DFT results

compound	symmetry	method	calculated band gap [eV]
SnWMoS6	#8	mTASK	0.7
KCuS	#63	r²SCAN0	2.5